Al8C3N4 in R-3m
functional: r²SCAN
highest mode slope: 4.7 cm-1/GPa
highest mode Gruneisen parameter: 1.00
least Gruneisen parameter of modes from 50 cm-1: -0.16
bulk modulus: 184 GPa

GdCo3B2 in P6/mmm
functional: r²SCAN
highest mode slope: 5.8 cm-1/GPa
highest mode Gruneisen parameter: 1.96
least Gruneisen parameter of modes from 50 cm-1: 0.65
bulk modulus: 202 GPa

Al8SbAs7 in F-43m, no. 216
functional: r²SCAN
highest mode slope: 4.6 cm-1/GPa
highest mode Gruneisen parameter: 0.85
least Gruneisen parameter of modes from 50 cm-1: -1.4
bulk modulus: 72 GPa

Rh3Te2 in Cmcm
functional: r²SCAN
highest mode slope: 3.3 cm-1/GPa
highest mode Gruneisen parameter: 2.45
least Gruneisen parameter of modes from 50 cm-1: 1.7
bulk modulus: 159 GPa

La2N2S in C2/c
functional: r²SCAN
highest mode slope: 6.4 cm-1/GPa
highest mode Gruneisen parameter: 0.54
least Gruneisen parameter of modes from 50 cm-1: 0.54
bulk modulus: 90 GPa

ErNiSi3 in Cmmm, no. 65
functional: r²SCAN
highest mode slope: 4.5 cm-1/GPa
highest mode Gruneisen parameter: 1.23
least Gruneisen parameter of modes from 50 cm-1: 0.8
bulk modulus: 130 GPa

Y5Mg24 in I-43m, no. 217
functional: r²SCAN
highest mode slope: 8.8 cm-1/GPa
highest mode Gruneisen parameter: 1.26
least Gruneisen parameter of modes from 50 cm-1: 1.0
bulk modulus: 41 GPa

FeAlO(PO4) in P21/c, no. 14
functional: r²SCAN+U
highest mode slope: 2.9 cm-1/GPa
highest mode Gruneisen parameter: 0.22
least Gruneisen parameter of modes from 50 cm-1: -3.6
bulk modulus: 90 GPa

Ba(O2)3 in C2/c, no. 15
functional: r²SCAN
highest mode slope: -4.5 cm-1/GPa
highest mode Gruneisen parameter: -0.08
bulk modulus: 24 GPa

NiPSe3 (nickel phosphorus triselenide) in C2/m, no. 12
functional: r²SCAN+rVV10
highest mode slope: 1.9 cm-1/GPa
highest mode Gruneisen parameter: 0.10
least Gruneisen parameter of modes from 50 cm-1: -0.2
bulk modulus: 28 GPa

Ag2PdO2 in Immm
functional: r²SCAN
highest mode slope: 1.8 cm-1/GPa
highest mode Gruneisen parameter: 0.37
least Gruneisen parameter of modes from 50 cm-1: -0.1
bulk modulus: 100 GPa

NaAlGe in P4/nmm, no. 129
functional: r²SCAN
remark: In frozen waves, with the same functional and other k-points, the mode nearest to the one at 65 cm⁻¹ lies at 75, so that frequency is doubtful
highest mode slope: 6.8 cm-1/GPa
highest mode Gruneisen parameter: 0.79
least Gruneisen parameter of modes from 50 cm-1: 0.79
bulk modulus: 41 GPa